transition-state theory on ωB97M-V//r²SCAN+rVV10 predicts that the reaction C2H3O2* + H* → AcOH at a full inhibitor layer of acetic acid (bound by AcOH + OH* → C2H3O2* + H2O; 3.4 per nm²) on model native oxide of W: a-WO3, 4.1 OH nm⁻² (1.46 nm² supercell) (remark: r2SCAN+rVV10 missed its lab check on layers' densities and losses; a higher saddle may lie on the way; one patch of a glass that a learned potential made) has an activation energy of the forward reaction from the local Arrhenius slope at 250 °C of 0.79 eV, a common logarithm of the forward-reaction rate coefficient in s⁻¹ at 250 °C of 4.9 and a log10(k_rev/s⁻¹) at 250 °C of 11.6. transition-state theory on rev-vdW-DF2//r²SCAN+rVV10 predicts that the reaction C6H5S* + H* → PhSH at a full inhibitor layer of benzenethiol (bound by PhSH + OH* → C6H5S* + H2O; 2.7 per nm²) on amorphous Al2O3 film surface with an areal OH density of 7.2/nm² (1.11 nm² supercell) (remark: r2SCAN+rVV10 missed its lab check on layers' densities and losses; one patch of a glass that a learned potential made; the reference surface relaxed to a lower form; the slab has a lower form) has an activation energy of the forward reaction from the local Arrhenius slope at 250 °C of 0.13 eV, a common logarithm of the forward-reaction rate coefficient in s⁻¹ at 250 °C of 11.8 and a log10(k_rev/s⁻¹) at 250 °C of 8.7. transition-state theory on r²SCAN+rVV10 predicts that the reaction C2H5S* → C2H4 + SH* at a full inhibitor layer of ethanethiol (bound by EtSH → C2H5S* + ½ H2; 5.9 per nm²) on clean Mo(110) surface (1.54 nm² supercell) (remark: this method missed its lab check on layers' densities and losses; with estimated vibrations) has an activation energy of the forward reaction from the local Arrhenius slope at 250 °C of 1.30 eV, a forward Arrhenius parameter lg(A/s⁻¹) at 250 °C of 13.3, a common logarithm of the forward-reaction rate coefficient in s⁻¹ at 250 °C of 0.8 and a log10(k_rev/s⁻¹) at 250 °C of 11.7. transition-state theory on r²SCAN+rVV10 predicts that the reaction C4H11N* → C4H8 + H2N* + H* at a full inhibitor layer of butylamine (bound by BuNH2 → C4H11N*; 1.7 per nm²) on a-Si3N4 surface bearing 4.3 NH2 groups and 4.3 NH groups per nm² (1.16 nm² supercell) (remark: this method missed its lab check on layers' densities and losses; its edge-sharing tetrahedra may be unusually reactive; one patch of a glass that a learned potential made; other bonds change too; the initial surface has a lower form; the slab has a lower form) has an activation energy of the forward reaction from the local Arrhenius slope at 250 °C of 1.14 eV, a forward Arrhenius parameter lg(A/s⁻¹) at 250 °C of 12.8 and a common logarithm of the forward-reaction rate coefficient in s⁻¹ at 250 °C of 1.8. transition-state theory on ωB97M-V//r²SCAN+rVV10 gives the reaction C3H9OSi* + H* → C3H10OSi at a full inhibitor layer of (diethylamino)trimethylsilane (bound by SiMe3(NEt2) + H* → SiC3H9* + C4H11N; 2.8 per nm²) on amorphous SiO2 film surface with an areal OH density of 4.1/nm² (1.45 nm² supercell) (remark: r2SCAN+rVV10 missed its lab check on layers' densities and losses; a lower path may exist; an unconfirmed saddle; one patch of a glass that a learned potential made; the slab has a lower form; with estimated vibrations) an activation energy of the forward reaction from the local Arrhenius slope at 250 °C of 1.57 eV, a common logarithm of the forward-reaction rate coefficient in s⁻¹ at 250 °C of -1.6 and a log10(k_rev/s⁻¹) at 250 °C of 10.8. transition-state theory on optB88-vdW//r²SCAN+rVV10 gives the reaction 2 SiC4H11O3* → SiC4H10O3* + C4H10 + SiH2O3* at a full inhibitor layer of butyltrihydroxysilane (bound by Si(nBu)(OH)3 → SiC4H11O3* + ½ H2; 5.4 per nm²) on clean W(110) surface (1.48 nm² supercell) (remark: r2SCAN+rVV10 missed its lab check on layers' densities and losses; other bonds change too) an activation energy of the forward reaction from the local Arrhenius slope at 250 °C of 2.27 eV and a common logarithm of the forward-reaction rate coefficient in s⁻¹ at 250 °C of -8.0. transition-state theory on rev-vdW-DF2//r²SCAN+rVV10 predicts that the reaction C2H5* → C2H4 + H* at a full inhibitor layer of iodoethane (bound by EtI → C2H5* + I*; 2.7 per nm²) on bare Cu(111) (1.48 nm² cell) (remark: r2SCAN+rVV10 missed its lab check on layers' densities and losses) has an activation energy of the forward reaction from the local Arrhenius slope at 250 °C of 0.65 eV, a common logarithm of the forward-reaction rate coefficient in s⁻¹ at 250 °C of 6.5 and a log10(k_rev/s⁻¹) at 250 °C of 9.8. transition-state theory on r²SCAN+rVV10 predicts that the reaction C3H9OSi* + H* → C3H10OSi at a full inhibitor layer of methoxytrimethylsilane (bound by SiMe3(OMe) + H* → SiC3H9* + CH4O; 2.5 per nm²) on amorphous HfO2 with 6.7 OH per nm² (1.19 nm² cell) (remark: this method missed its lab check on layers' densities and losses; one patch of a glass that a learned potential made) has an activation energy of the forward reaction from the local Arrhenius slope at 250 °C of 0.71 eV, a forward Arrhenius parameter lg(A/s⁻¹) at 250 °C of 12.4, a common logarithm of the forward-reaction rate coefficient in s⁻¹ at 250 °C of 5.6, an Ea for desorption of the gaseous product (Arrhenius, 250 °C) of 1.41 eV, a log10 of the prefactor of desorption of the gaseous product in s⁻¹ at 250 °C of 18.4 and a log10 of the desorption rate constant of the gaseous product in s⁻¹ at 250 °C of 4.8. transition-state theory on r²SCAN+rVV10 gives the reaction C4H12NOSi* + H* → C4H13NOSi at a full inhibitor layer of bis(dimethylamino)dimethylsilane (bound by SiMe2(NMe2)2 + H* → SiC4H12N* + C2H7N; 1.4 per nm²) on Cu2O(100) with 5.6 bridging OH/nm² (model of native copper oxide) (1.43 nm² supercell) (remark: this method missed its lab check on layers' densities and losses; a higher saddle may lie on the way; the saddle may be that of another motion) an activation energy of the forward reaction from the local Arrhenius slope at 250 °C of 1.94 eV, a forward Arrhenius parameter lg(A/s⁻¹) at 250 °C of 12.4, a common logarithm of the forward-reaction rate coefficient in s⁻¹ at 250 °C of -6.3 and a log10(k_rev/s⁻¹) at 250 °C of 11.3. transition-state theory on rev-vdW-DF2//r²SCAN+rVV10 gives the reaction C2H5S* → C2H4 + SH* at a full inhibitor layer of ethanethiol (bound by EtSH → C2H5S* + ½ H2; 6.3 per nm²) on clean Ru(0001) surface (1.57 nm² supercell) (remark: r2SCAN+rVV10 missed its lab check on layers' densities and losses; a higher saddle may lie on the way; the path was followed in a higher electronic state; the saddle covers only part of the step; with estimated vibrations) an activation energy of the forward reaction from the local Arrhenius slope at 250 °C of 1.49 eV, a common logarithm of the forward-reaction rate coefficient in s⁻¹ at 250 °C of -1.3 and a log10(k_rev/s⁻¹) at 250 °C of 9.0. transition-state theory on optB88-vdW//r²SCAN+rVV10 predicts that the reaction C3H9OSi* + H* → C3H10OSi at a full inhibitor layer of (dimethylamino)trimethylsilane (bound by SiMe3(NMe2) + H* → SiC3H9* + C2H7N; 3.0 per nm²) on hydroxylated (-111) surface of monoclinic ZrO2, with 4.5 bridging OH groups per nm² (1.33 nm² supercell) (remark: r2SCAN+rVV10 missed its lab check on layers' densities and losses) has an activation energy of the forward reaction from the local Arrhenius slope at 250 °C of 0.40 eV, a common logarithm of the forward-reaction rate coefficient in s⁻¹ at 250 °C of 8.3, an Ea for desorption of the gaseous product (Arrhenius, 250 °C) of 1.45 eV and a log10 of the desorption rate constant of the gaseous product in s⁻¹ at 250 °C of 5.1.